Calculated properties

Task: estimate the DFT-r2SCAN result for CaLa5 [C2/m].
Answer: E_f 0.01 eV/atom

Q: What does DFT-HSE06 give for RbGa5SnP6 [P3m1]?
A: The E_f is -0.46 eV/atom.

Task: estimate the DFT-PBEsol result for WAl [P4/nmm].
Answer: E_f -0.09 eV/atom

Task: estimate the r²SCAN+rVV10 result for Zn7(CN2)6(OH)F [Imm2].
Answer: E_f -0.38 eV/atom

Task: estimate the DFT-r2SCAN result for Sr4NiIn [P-1].
Answer: E_f -0.16 eV/atom

Q: What does r²SCAN+rVV10 give for TlAs2O6 [P-31m]?
A: The E_f is -1.24 eV/atom.

Task: estimate the r²SCAN+rVV10 result for Zn2SnGeN4 [I-42m].
Answer: E_f -0.24 eV/atom

Q: What does DFT-r2SCAN give for tau-MnAl?
A: The E_f is -0.32 eV/atom.
Experimentally, MnAl (phase not stated) has a formation enthalpy of -43.4 kJ/mol, or -0.225 eV/atom.

Task: estimate the DFT-r2SCAN result for MoIrPt [Imm2].
Answer: E_f -0.31 eV/atom

Q: What does r²SCAN+U give for Ag4Mn3O8 [R32]?
A: The E_f is -1.19 eV/atom.

Task: estimate the r²SCAN+rVV10 result for Zn3Ge2Te5 [R3m].
Answer: E_f -0.31 eV/atom

Task: estimate the r²SCAN+U result for Fe2TiO5 [Pbcn].
Answer: E_f -2.17 eV/atom
In the lab, Fe2TiO5 (pseudobrookite, Cmcm) shows a formation enthalpy of -1753.5 kJ/mol (298 K).

Task: estimate the DFT-HSE06 result for Ga2HfSnO7 [P-1].
Answer: E_f -2.27 eV/atom

Q: What does DFT-r2SCAN give for LiAlGe [P4/nmm]?
A: The E_f is -0.28 eV/atom.

Q: What does DFT-r2SCAN give for Cr3CN2 [P4/mmm]?
A: The E_f is 0.14 eV/atom.

Q: What does r²SCAN+rVV10 give for CdAs2 [P21/c]?
A: The E_f is -0.11 eV/atom.
In experiments on CdAs2 (tetragonal, I4122), the formation enthalpy is -17.5 kJ/mol, or -0.0605 eV/atom (298 K).

Q: What does DFT-r2SCAN give for Sr3Al2Ge2 [Immm]?
A: The E_f is -0.60 eV/atom.

Q: What does DFT-r2SCAN give for FeCoBe8AlSi [R3m]?
A: The E_f is -0.24 eV/atom.

Q: What does DFT-r2SCAN give for Ca3Cu2Zn2P4 [P-3m1]?
A: The E_f is -0.93 eV/atom.

Q: What does DFT-r2SCAN give for MgPtSn [P-62m]?
A: The E_f is -0.65 eV/atom.

Task: estimate the DFT-r2SCAN result for Y4As3Se [I4/mmm].
Answer: E_f -1.93 eV/atom

Q: What does DFT-r2SCAN give for YGe3 [Cmmm]?
A: The E_f is -0.47 eV/atom.

Task: estimate the DFT-PBEsol result for La2RuIrB2 [P21].
Answer: E_f -0.49 eV/atom

Task: estimate the DFT-r2SCAN result for Zn5Ga12O2N14 [Pnnm].
Answer: E_f -0.65 eV/atom

Task: estimate the DFT-r2SCAN result for Ba8Hf3Zr5O24 [R-3m].
Answer: E_f -3.63 eV/atom

Task: estimate the DFT-r2SCAN result for PdAsP [Cc].
Answer: E_f -0.39 eV/atom

Q: What does DFT-r2SCAN give for Rb3TbF6 [I4/mmm]?
A: The E_f is -3.46 eV/atom.

Task: estimate the DFT-r2SCAN result for Ca2YP2 [P-3m1].
Answer: E_f -1.35 eV/atom

Q: What does DFT-HSE06 give for Be2AlPSe2 [Cmc21]?
A: The E_f is -0.83 eV/atom.

Task: estimate the DFT-r2SCAN result for ZrSnO4 [P2/c].
Answer: E_f -2.77 eV/atom

Q: What does DFT-r2SCAN give for CoCuBe6 [Fm-3m]?
A: The E_f is -0.10 eV/atom.

Task: estimate the DFT-r2SCAN result for Zr3Ti5Re [P1].
Answer: E_f -0.07 eV/atom